Simulation summary

Calculations on AlB5P6 (Cm) (+0.8% uniaxial strain along [100]) with GGA-PBEsol yield a calculated energy gap of 0.94 eV.

With GGA-PBEsol, we obtain for HgZn2In (F-43m) a calculated energy gap of 0.00 eV.